| compound | symmetry | system | method | result |
|---|---|---|---|---|
| Sn2F3Cl | P213 | neutral Cl vacancy, 24-atom cell | DFT-PBEsol | net spin magnetisation per cell 0.974 μ_B; highest spin moment of any atom 0.026 μ_B |
| Mg5STe4 | I-4m2 | - | DFT-PBEsol | θD^el 197.1 K |